DFT results

Measurements on CaPd (Pm-3m) find a = 3.518 Å (cP2). At the GGA-PBEsol level, B2 CaPd shows a mass density of 5.830 g cm⁻³, an average distance from each atom to its closest neighbor of 3.004 Å, an a-axis length of 3.468 Å and a mean Ca-site bond distance (CN = 8) of 3.004 Å.
Experimentally, CdSe (P63mc) at ambient pressure has an electron mass of 0.13 m_e (mean value). At the GGA-PBE level, wurtzite CdSe (pressure: 4 GPa) shows an electron effective mass of 0.07 m_e.